First-principles data

Q: What does r2SCAN meta-GGA give for S diffusion along the Σ13 (320)[001] symmetric tilt grain boundary in fcc Cu (remark: this method missed its lab check; may depend on the cell's width)?
A: The S interstitial(cy) migration barrier along [001] is 0.96 eV and the S interstitial(cy) migration barrier along [23̄0] is 1.31 eV.